Simulation summary

| Compound | Theory | Result |
|---|---|---|
| WS2(0001)/cubic GeTe(111) interface | r²SCAN+rVV10 with HSE06 band edges | Ev(WS2) - Ev(GeTe) -1.04 eV; Ec(WS2) - Ec(GeTe) 0.180 eV |
| Cr(110) in contact with rock salt-type VN(110) | r²SCAN+rVV10 | work of interfacial separation per unit area 4.19 J m⁻²; work of adhesion Wad (at most 2γ_metal) 4.19 J m⁻²; wetting angle 70.3 degrees; equilibrium interfacial distance d0 1.79 Å |